1. tetragonal PtTl2 (space group I4/mcm, no. 140), r2SCAN structure: LAK + Boltzmann transport with a constant mean free path (remark: the same calculation in r2SCAN missed its lab check) apparent carrier density from the size of the mean Hall coefficient at 295 K 1.29 ×10²² cm⁻³, Hall mobility at 295 K per nm of mean free path 2.89 cm²/(V s)
2. zincblende GaAs, Li_Ga, in its lowest form at each charge: HSE06 change in formation energy at a hydrostatic volume change of -1.5% (charge -2, Fermi level at the valence band top) -4 meV, change in formation energy at a hydrostatic volume change of +1.5% (charge -2, Fermi level at the valence band top) -3 meV, change in formation energy at -2% biaxial strain in the (001) plane (charge -2, Fermi level at the valence band top) -187 meV, change in formation energy at +2% biaxial strain in the (001) plane (charge -2, Fermi level at the valence band top) -297 meV, change in formation energy at -1% strain under uniaxial stress along [110] (charge -2, Fermi level at the valence band top) -122 meV, change in formation energy at +1% strain under uniaxial stress along [110] (charge -2, Fermi level at the valence band top) -71 meV
3. polar orthorhombic (Pca21) HfO2 with Be on 3.12% of the cation sites and compensating vacancies on 1.56% of the O sites, stress-free, one quasi-random Hf31BeO63 cell, single domain, axis 1 the long one and 3 along the polarization as counted from fluorite: LDA (remark: not checked against measurements) elastic constant C44 90 GPa, elastic constant C55 92 GPa, elastic constant C66 131 GPa
4. hydroxylated cubic bixbyite In2O3(111) (initial bridging OH density 3.4 nm⁻²) at an adsorbed HF coverage of 1.1 nm⁻², reaction HF(g) → HF(surface, split or whole), 1.78 nm² cell: rev-vdW-DF2//r2SCAN+rVV10 (remark: not checked against measurements; a rebuilt layer, which a real surface needn't reach) mean reaction energy (from zero up to this coverage) -1.36 eV, mean reaction energy (from 0.6 per nm² up to this coverage) -1.38 eV
5. α-cristobalite SiO2(101) surface with 4.9 single silanol groups per nm², C atom (in C16H41N4Nb; bonded to N and 3 C) of reacted Nb(NtBu)(NEt2)3 (turned into C16H41N4Nb (with H2 from the slab, on O)), coverage 0.61 per nm²: r2SCAN on r2SCAN+rVV10 geometries (remark: other products may be lower) Bader charge of C (ground state) 0.42 e, Bader charge of C (with the core hole, counting its charge) -0.67 e, adsorbate's gain of Bader electrons with the core hole (which overstates the charge transfer) 0.10
6. a-In–Ga–Zn–O with cation ratio In:Ga:Zn = 10:1:1, O atom (bonded to 3 In; 2.93 Å from the defect) at interstitial H (charge -1; as a hydroxyl; nearest metals In at 2.6 Å, Zn at 2.6 Å, In at 2.7 Å, In at 2.8 Å and Zn at 2.9 Å): LAK on r2SCAN geometries (remark: such values missed their lab check; a learned potential made the glass; it may ionize in a larger cell; metals trap two of the electrons, and in HSE06 such forms are almost never as stable as charge +1; the sign means little, as η is near 1) quadrupole coupling C_Q of ¹⁷O 2.91 MHz
7. surface reaction CH2NH2_ads → CH2NH_ads + H_ads on TiN(100), N/Ti termination: harmonic transition-state theory on r2SCAN+rVV10//rev-vdW-DF2 (remark: the same calculation in rev-vdW-DF2 missed its lab check on barriers) log10 of the forward rate constant in s⁻¹ (200 °C) 0.4, log10 of the forward rate constant in s⁻¹ (300 °C) 2.5, log10 of the forward rate constant in s⁻¹ (400 °C) 3.9, log10 of the backward rate constant in s⁻¹ (300 °C, per site at unit coverages) 7.7
8. bcc Mo(211) surface with one Cl adatom per surface cell, 146 Å² surface cell: r2SCAN + Boltzmann transport (remark: this method missed its lab check) diffuseness 1 - p of electron scattering (share of drift momentum lost, 0 if specular) 0.467, added resistivity times thickness per surface of a thick film (averaged over current directions) 5.35 μΩ cm nm, added resistivity times thickness per surface of a thick film (current along [1-1-1]) 4.54 μΩ cm nm, added resistivity times thickness per surface of a thick film (current along [01-1]) 6.17 μΩ cm nm, diffuse-scattering cross-section per defect 12.2 Å², rise in resistivity times thickness over the clean surface's, scaled to one defect per nm² 1.40 μΩ cm nm
9. amorphous In-Ga-Zn oxide (In:Ga:Zn = 4:2:3), In atom (bonded to 5 O at 2.05 to 2.24 Å), defect-free, quenched sample 3: LAK on r2SCAN geometries (remark: such values missed their lab check, which had only other elements; a learned potential made the glass) quadrupole coupling C_Q of ¹¹⁵In 230 MHz
10. aqueous oxidation of the Si-H bond of Si(AsH2)(SiH3)(OH)-H (a cluster model of silicon with arsenic) by H2O2, 3 further explicit waters, etchant at 1 mol/L, multistep oxidation: B3LYP-D4/C-PCM (remark: this method missed its lab check) Gibbs energy rise at 25 °C (between the two points that set ωB97M-V's barrier) 112.0 kJ/mol
11. gas-phase reaction AlH2(Me-amd) → AlH2(CH3NC(CH3)NCH2) + H, Me-amd: N,N'-dimethylacetamidinate: CCSD(T)//PBE0-D3(BJ) (remark: not checked against measurements) reaction enthalpy at 298 K 370.3 kJ/mol
12. Zr(NMe2)4 adsorbed on bare Si0.5Ge0.5(100), with buckled dimers (p(2×2)), coverage 0.82 per nm², intact: r2SCAN+rVV10 (remark: one random arrangement of the alloy) deformation energy of the surface 0.81 eV, deformation energy of the adsorbate 2.81 eV, interaction energy of the deformed adsorbate and surface -7.86 eV, nonlocal dispersion term of the adsorption energy -0.88 eV
13. adsorbate-free Ru (0001) facet, C atom (bonded to 3 H and C) of intact adsorbed BuSH, coverage 0.99 per nm²: r2SCAN on r2SCAN+rVV10 geometries (remark: at best metastable, as a reacted form is lower; the hole is probably overscreened in this small cell) Bader charge of C (with the core hole, counting its charge) -1.11 e, adsorbate's gain of Bader electrons with the core hole (which overstates the charge transfer) 0.38
14. GaN (P63mc) with O on 2.08% of the N sites (9.2×10²⁰ cm⁻³), periodic array of neutral dopants, at the undoped r2SCAN lattice, no spin-orbit coupling: HSE06 on r2SCAN geometries (remark: not checked against measurements) Fermi level above the conduction band edge 1.142 eV
15. a-In–Ga–Zn–O with cation ratio In:Ga:Zn = 1:3:2, interstitial H (charge 0; as H on metal; nearest metals Zn at 1.9 Å, In at 2.2 Å, Ga at 2.2 Å, Ga at 3.1 Å and Ga at 3.3 Å): r²SCAN (remark: not checked against measurements; a learned potential made the glass; the structure isn't a minimum in HSE06; this form is never the stable one in HSE06) standard deviation of the whole ESR pattern from In, Ga and H hyperfine splittings 29.1 mT, standard deviation of the whole ESR pattern from In, Ga and H hyperfine splittings (without the nucleus that adds most) 19.0 mT, participation ratio of the spin (as a share of a cell of about 170 atoms) 0.029
16. gas-phase dissociative electron attachment e⁻ + MoCp(allyl) → Mo(allyl) + Cp⁻: r2SCAN-D4//ωB97X-D3(BJ) (remark: not checked against measurements; a ground state's spin is unsure) thermochemical threshold energy at 0 K 2.25 eV